- a-InGaZnO4, O atom (bonded to 2 In, 1 Ga and 1 Zn; 3.41 Å from the defect) at interstitial H (charge -1; as H on metal; nearest metals Zn at 1.7 Å, In at 1.9 Å, Zn at 2.7 Å, In at 2.9 Å and Ga at 3.3 Å): DFT (r2SCAN) (remark: such values missed their lab check; a learned potential made the glass; usually not the lowest form at this charge; includes a lasting rearrangement of the glass) ¹⁷O C_Q 1.44 MHz, asymmetry parameter of the nuclear quadrupole interaction 0.83